[r2SCAN] LaBiO2Te (I4mm): average volume per atom = 21.3 Å³ per atom
[r2SCAN+rVV10] YOs₂P₂ (I4/mmm): ΔEf = -0.86 eV atom⁻¹
[SevenNet-l3i5 (machine-learned potential)] BaNi₂Si (Pmmn): GH = 22.75 GPa, Hill-averaged Young's modulus = 60.62 GPa, VRH Poisson's ratio = 0.332, aggregate compressional wave velocity VP = 3.938 km/s, polycrystalline shear wave velocity = 1.974 km/s, θD from the mean sound velocity = 242.4 K
[revTPSS] AuGePSe (R3m) (remark: doubtful: it includes the strain energy of another functional's geometry): ΔEf = 0.08 eV atom⁻¹